First-principles data

When Hf3Sc4O12 (space group P-1, triclinic) is calculated with DFT-PBE, the net magnetization is 0.00 Bohr magnetons per atom. We ran DFT-r2SCAN on NiCo6 (space group R-3, rhombohedral) and found that its net magnetization is 1.67 Bohr magnetons per atom. We ran LDA against the same mixture on AlNi2Si (space group P63/mmc, hexagonal) (compare: mixture) and found that its energy above the competing phase assemblage in the local-density approximation is -11 meV per atom. We ran DFT-PBE on Li2YNiAl2 (space group Cmcm) and found that its net magnetization is 0.00 Bohr magnetons per atom. We ran r²SCAN+rVV10 on NbKSe2 (space group P-6m2, hexagonal) and found that its net magnetization is 0.00 Bohr magnetons per atom. When SnMn2Ca2Ge (space group P4mm, tetragonal) is calculated with r²SCAN+rVV10, the D_calc is 4.60 g cm⁻³, the signed distance to the hull of all other phases (positive above) is 16 meV per atom and the cohesive energy of the solid is 3.72 eV per atom. We ran DFT-PBE on CoFeTi2Sb2 (space group P-4m2, tetragonal) and found that its net magnetization is 0.15 Bohr magnetons per atom. When ZnDySb2 (space group P4/nmm, tetragonal) is calculated with DFT-r2SCAN, the −ΔE_rxn for O2 uptake is 9.65 eV per molecule and the O2 uptake by weight in the first reaction step is 3.4 %. We ran r²SCAN+rVV10 on CuYOSe (space group P4mm, tetragonal) and found that its D_calc is 6.28 g cm⁻³, its signed distance to the hull of all other phases (positive above) is 34 meV per atom and its cohesive energy of the solid is 5.70 eV per atom. When Lu2EuO4 (space group Pnma, orthorhombic) is calculated with DFT-r2SCAN, the modulus of rigidity (G) is 76 GPa and the modulus of elasticity is 191 GPa. When WCrGaO6 (space group P-421m, tetragonal) is calculated with r²SCAN+U, the D_calc is 7.14 g cm⁻³ and the signed distance to the hull of all other phases (positive above) is 17 meV per atom. When CsCl-type RbBr (space group Pm-3m) is calculated with GW (G₀W₀@r²SCAN), the theoretical energy band gap is 7.11 eV. In experiments on RbBr (Fm-3m), the band gap is 7.7 eV (single crystal). We ran DFT-PBE on La3V2N6 (space group I4/mmm) and found that its compression modulus is 154 GPa. We ran DFT-r2SCAN on CrLaSe3 (space group Cmcm, orthorhombic) and found that its average volume per atom is 23.1 Å³/atom. When Tl3CuBrCl4 (space group C2/c) is calculated with r²SCAN+rVV10, the E_f is -0.99 eV per atom. We ran r²SCAN+U on manganese fluorosilicate (space group P312, trigonal) and found that its E_f is -3.27 eV per atom.